Computed values

crystal, space group, case, functional, remark, result
Cd5ZnS2Se4, P31m, -, GGA-PBEsol, -, elastic constant C13 40.69 GPa; elastic constant C33 92.97 GPa; elastic constant C44 14.73 GPa; Poisson's ratio (Hill average) 0.363; longitudinal speed of sound in a polycrystal 3.871 km/s; transverse speed of sound in a polycrystal 1.797 km/s
HfTiN, C2/m, "(001) surface, 4.8 Å film", GGA-PBEsol, -, surface energy 2.09 J/m2
NiCu3(100) surface, I4/mmm, 5.3 Å film, r²SCAN, -, mean distance to the nearest neighbour 2.459 Å; distance between the film's outermost nuclei 3.622 Å; shortest distance between two atoms 2.438 Å
PtSnS(100) surface, Pca2_1, 9.2 Å film, HSE, "doubtful: the k-points may have missed a band edge, or a crossing of bands", ionization potential 4.90 eV
Pt2SnSi2, P63/mmc, "Al substituting for Sn, 1 in 8", BLYP, -, density of states within about 0.4 eV of the Fermi level 0.305 states/eV per atom
Mg2Zn3S4Se, I-4m2, "(100) surface, 5.8 Å film", optPBE-vdW, doubtful: it includes the strain energy of another functional's geometry, surface energy 0.63 J/m2
Ni3Ge(100) surface, I4/mmm, 5.4 Å film, WC, -, density of states within about 0.2 eV of the Fermi level 1.200 states/eV per atom
Al2BAs3(010) surface, Imm2, 11.4 Å film, PBEsol+D3(BJ), doubtful: it includes the strain energy of another functional's geometry, surface energy 1.31 J/m2
Ti6NO, P-31c, "neutral B interstitial, 64-atom cell", HSE, -, density of states within about 0.4 eV of the Fermi level 0.372 states/eV per atom
3R-LaCuO2, -, "Eu(La) defect, 1 in 8", r²SCAN, -, net spin moment of the cell 6 μB; largest spin moment on one atom 6.177 μB
Sc3RuCoGa4, P3, "neutral V(Sc) defect, 27-atom cell, from the pure elements", BEEF-vdW, doubtful: it includes the strain energy of another functional's geometry, formation energy 2.83 eV
ordered MoS0.5Se1.5, Pmc2_1, "two-dimensional crystal, 1 layer", rVV10, -, cleavage energy 0.46 J/m2
ordered Ta0.5Nb0.5N(100) surface, Imm2, 7.2 Å film, HSE, -, calculated band gap 0.00 eV
Ca3Sn2O7, Cmc21, -, optB88-vdW, doubtful: it includes the strain energy of another functional's geometry, formation energy -2.64 eV/atom
CoAlCl6, -, "Ge(Co) defect in a sheet, 1 in 4", r²SCAN+rVV10, "doubtful: the cells may be in different spin or electronic states, so their differences needn't come from the stated change", net spin moment of the cell 11 μB; largest spin moment on one atom 2.851 μB
Li3OsO4, C2/m, "(010) surface, 7.2 Å film", N12, not the ground state, magnetic moment 0.17 μB/atom